According to SevenNet-l3i5 (machine-learned potential), BaY2SeS2 (C2/m) has a transverse speed of sound in a polycrystal of 2.503 km/s and an elastic Debye temperature of 282.7 K.
According to PET-OMAD-S (machine-learned potential), the (100) face of KLi2SbSe4 (I-42m) (3.5 Å film) has a surface energy of 0.3 J/m2.
According to N12, Sr5PbTe6 (P-31m) has a volume of 37 Å³/atom.
According to MS0, a neutral H vacancy in CaH2O2 (P-3m1) (45-atom cell) has a calculated widest gap near the Fermi level of 3.352 eV and a calculated gap between filled and empty levels of 1.740 eV.